First-principles data

* gaseous ScEtCl2, name: dichloro(ethyl)scandium: ωB97M-V//ωB97X-D3(BJ) Sc 3d AO contribution to the excess-electron MO (rearranged anion) 59 %, Sc 4s AO contribution to the excess-electron MO (rearranged anion) 26 %, excess-electron MO character beyond the occupied free-atom AO shells in the rearranged anion 15 %, r_rms of the excess-electron orbital (rearranged anion) 1.7 angstrom